## O3TiZr2 [P-62m]
r2SCAN+U results
volume: 12.1 Å³/atom

## ordered Mg0.5Cd0.5S [P3m1]
HSE results
calculated band gap: 2.58 eV

## Ni2Ge3O8 [C2/m]
Boltzmann equation in r2SCAN+U results
share of the lattice thermal conductivity that is tunnelling between modes in r2SCAN+U at 300 K: 2 %
mean width of the phonons, as a share of their frequency, in r2SCAN+U at 300 K: 1.4 %

## NiO4SrY [I4mm]
r²SCAN results
density: 5.89 g/cm³
cohesive energy: 5.78 eV/atom
states at Fermi level: 0.083 per eV per atom

## BiISr2 [Fd-3m], temperature: 300
r2SCAN+rVV10 results
lattice thermal conductivity along c at 300 K by the Boltzmann equation in r2SCAN: 0.91 W/(m K)

## Ba2SiAs4 [I-42d]
r²SCAN results
density: 4.92 g/cm³
energy above competing phases: -24 meV/atom
cohesive energy: 3.80 eV/atom

## Ga4NbO8 [C2/m]
r²SCAN results
bulk modulus: 165 GPa

## CaLa2S2Si2 [R-3m]
phonons alone in PBEsol, at 300 K results
mean free path of electrons at 300 K: 9.9 nm

## ErInO3 [Ibca]
HSE results
remark: 4f levels left out
calculated band gap: 3.62 eV

## Rb4B6Sb11 [F23]
HSE results
volume: 34.3 Å³/atom

## As4CaGd2Th [R-3m]
HSE results
calculated band gap: 0.35 eV

## LaLuSc2O6 [Pmc21]
r²SCAN results
shear modulus: 84 GPa
Young's modulus: 216 GPa

## CrB-type AlHf [Cmcm], spin-orbit: if heavy
Ziman's formula (on r2SCAN's electron-phonon coupling, with PBEsol's spin-orbit correction) results
rise of the phonon-limited resistivity with temperature at 300 K in r2SCAN, with any correction for spin-orbit coupling: 0.358 % per K

## WTeSe [Pnma]
HSE06+D3 results
formation energy: -0.29 eV/atom

## AgAlBe3O5 [R3m]
r²SCAN results
volume: 8.5 Å³/atom

## In3SnSe4 [Pm-3m]
r²SCAN results
net magnetic moment: 0.00 μB/atom

## B6Ni12Sr [R-3m]
r2SCAN, for the best-conducting or the mean polarisation results
remark: above a zero of ε1 at 3.72 eV that is too damped to count
energy of the lowest plasmon for the best-conducting or the mean polarisation: 16.87 eV

## GaInMgSe2Te2 [R3m], wavelength: 430, thickness: 400, diameter: 20, bias: 0.8, gap: G0W0, bands: semilocal
G₀W₀@r2SCAN, with r2SCAN's spin-orbit correction results
calculated band gap in the photodiode: 2.06 eV

## AgAsCuP3 [P21], temperature: 600, doping: 19
r2SCAN's bands with HSE06's correction to the gap (with spin-orbit coupling) results
calculated band gap with spin-orbit coupling, negative for an overlap: 1.28 eV

## MgBe2S3 [P3m1]
HSE results
volume: 16.9 Å³/atom

## InS2Sn [P4/mmm]
r2SCAN+rVV10 results
width of the hyperbolic range of photon energy: 0.00 eV
chroma C*: 2
lightness L*: 70
redness a*: -2
yellowness b*: -1
least plasma energy over polarisations: 4.06 eV

## CuO6OsRb2 [I4/mmm], temperature: 300
r2SCAN+U results
remark: without scattering by spins
lattice thermal conductivity in its best direction at 300 K by the Boltzmann equation in r2SCAN+U: 4.68 W/(m K)
mean lattice thermal conductivity with one isotope of each element at 300 K by the Boltzmann equation in r2SCAN+U: 3.52 W/(m K)
lattice thermal conductivity along a at 300 K by the Boltzmann equation in r2SCAN+U: 4.68 W/(m K)
lattice thermal conductivity along b at 300 K by the Boltzmann equation in r2SCAN+U: 4.68 W/(m K)
lattice thermal conductivity along c at 300 K by the Boltzmann equation in r2SCAN+U: 1.12 W/(m K)

## BiInNaSb3 [Pnma], temperature: 600, bands: hse06
Boltzmann transport with scattering in proportion to the density of states (r2SCAN's bands fitted to HSE06's, with spin-orbit coupling) results
Seebeck coefficient without doping at 600 K, with scattering in proportion to the density of states: -291 μV/K

## YScO3 [Ibca]
r2SCAN with the gap of HSE06, with independent particles results
film's extinction coefficient k at 193 nm: 0.31
film's refractive index n at 193 nm: 2.79